SiBrCH3 adsorbed on Si-terminated Mo5Si3(110)
functional: rev-vdW-DF2
net Bader charge of the adsorbate: -0.15 e
ΔΦ$_{ads}$ at an area of 1.01 nm² per adsorbate: 0.12 eV
highest adsorbate normal-mode frequency (harmonic approximation): 3016 cm-1

Si$_2$Cl$_6$ adsorbed on Si-terminated NbSi$_2$(10-12) with 3.9 × 10¹⁴ atoms/cm² of predeposited Si, cell cross-section 1.53 nm^2
functional: rev-vdW-DF2
remark: the search may have missed a lower arrangement of the layer
net Bader charge of the adsorbate: -0.12 e
ΔΦ (after minus before adsorption): 0.11 eV
highest adsorbate normal-mode frequency (harmonic approximation): 573 cm-1

adsorbed C$_2$H$_5$ on Ru(0001) with preadsorbed I at 4.9 atoms/nm², cell cross-section 1.02 nm^2
functional: rev-vdW-DF2
net Bader charge of the adsorbate: -0.26 e
ΔΦ (after minus before adsorption): 0.00 eV
highest adsorbate normal-mode frequency (harmonic approximation): 3020 cm-1

SiH3SiHSiH3 adsorbed on Si-terminated Mo3Si(110) precovered with 5.9 I per nm², 1.35 nm² cell
functional: rev-vdW-DF2
remark: an adsorbate has partly split
net Bader charge of the adsorbate: -0.29 e
ΔΦ (after minus before adsorption): 0.10 eV
highest adsorbate normal-mode frequency (harmonic approximation): 2194 cm-1

SiH3SiH2SiH2 adsorbed on Ru/Si-terminated CsCl-type RuSi(110) precovered with 2.1 tmm per nm², 0.97 nm² cell, tmm: trimethylenemethane
functional: rev-vdW-DF2
remark: the surface itself rearranges; an adsorbate has partly split
net Bader charge of the adsorbate: 0.58 e
ΔΦ (after minus before adsorption): 0.18 eV
highest adsorbate normal-mode frequency (harmonic approximation): 2100 cm-1

H adatom on Si-terminated PtSi(011) (b < a < c setting) with 3.8 CH$_3$ nm⁻² preadsorbed, cell cross-section 1.58 nm^2
functional: rev-vdW-DF2
net Bader charge of the adsorbate: -0.63 e
ΔΦ (after minus before adsorption): -0.02 eV
highest adsorbate normal-mode frequency (harmonic approximation): 2040 cm-1

SiH2I2 adsorbed on Si-terminated MnP-type RhSi(011) (axes b < a < c) precovered with 4.4 PF3 per nm², cell cross-section 1.58 nm^2
functional: rev-vdW-DF2
net Bader charge of the adsorbate: 0.07 e
ΔΦ (after minus before adsorption): -0.06 eV
highest adsorbate normal-mode frequency (harmonic approximation): 2198 cm-1

CHF$_3$ on NH-terminated θ-TaN(0001), a complete NH layer occupying the next N sites, non-dissociative adsorption, θ = 1.12 nm⁻²
functional: r²SCAN+rVV10
remark: an idealized termination
net Bader charge of the adsorbate: -0.03 e
change in surface work function due to the adsorbate: 0.70 eV

H$_2$O$_2$ on fluorinated r-SnO$_2$(110) with terminal and bridging F densities of 4.7 and 4.7 nm⁻², non-dissociative adsorption, θ = 0.78 nm⁻²
functional: r²SCAN+rVV10
remark: the gap nearly closes, so it's sensitive to the cell and method
net Bader charge of the adsorbate: 0.17 e
VL shift upon adsorption: -0.23 eV

atomic C coadsorbed with 5.8 preadsorbed N atoms per nm² on Ir(111), cell cross-section 1.03 nm^2
functional: rev-vdW-DF2
net Bader charge of the adsorbate: -0.40 e
ΔΦ (after minus before adsorption): 0.09 eV
highest adsorbate normal-mode frequency (harmonic approximation): 627 cm-1

Ni(CH$_2$CHCH)(ads) on the mixed Ni–Si termination of NiSi(010) (unit cell edges b < a < c)
functional: rev-vdW-DF2
net Bader charge of the adsorbate: -1.48 e
ΔΦ$_{ads}$ at an area of 1.16 nm² per adsorbate: -0.40 eV
highest adsorbate normal-mode frequency (harmonic approximation): 3033 cm-1

SiH3CH3 adsorbed on Si-terminated C54-TiSi2(111) precovered with 10.3 Cl per nm², 1.36 nm² cell
functional: rev-vdW-DF2
remark: the surface itself rearranges; the layer rearranges into a lower form than its reference; may include a further rebuilding of the surface
net Bader charge of the adsorbate: 0.00 e
ΔΦ (after minus before adsorption): 0.05 eV
highest adsorbate normal-mode frequency (harmonic approximation): 3029 cm-1

CH$_3$C adsorbed on the Al/Ru-terminated RuAl(110) surface
functional: rev-vdW-DF2
net Bader charge of the adsorbate: -0.59 e
ΔΦ$_{ads}$ at an area of 1.01 nm² per adsorbate: -0.38 eV
highest adsorbate normal-mode frequency (harmonic approximation): 2984 cm-1

SiHI$_2$ adsorbed on Si-terminated NiSi$_2$(111) with 15.6 × 10¹⁴ atoms/cm² of predeposited Si, cell cross-section 1.15 nm^2
functional: rev-vdW-DF2
remark: the surface itself rearranges; the layer rearranges into a lower form than its reference
net Bader charge of the adsorbate: -0.13 e
ΔΦ (after minus before adsorption): -0.25 eV
highest adsorbate normal-mode frequency (harmonic approximation): 2145 cm-1

SiH3CH3 adsorbed on Si-terminated IrSi(011) (axes b < a < c) precovered with 2.5 CH2CHCH2 per nm², cell cross-section 1.57 nm^2
functional: rev-vdW-DF2
net Bader charge of the adsorbate: -0.01 e
ΔΦ (after minus before adsorption): 0.10 eV
highest adsorbate normal-mode frequency (harmonic approximation): 3021 cm-1

CH$_3$ at Si-terminated MoSi$_2$(112) (tetragonal polymorph) precovered by 4.0 PF$_3$ per nm², cell cross-section 1.24 nm^2
functional: rev-vdW-DF2
remark: the surface itself rearranges; the layer rearranges into a lower form than its reference; an adsorbed state may be short-lived; the layer has a lower arrangement that the search missed; the search may have missed a lower arrangement of the layer
net Bader charge of the adsorbate: -0.59 e
ΔΦ (after minus before adsorption): -0.05 eV
highest adsorbate normal-mode frequency (harmonic approximation): 3049 cm-1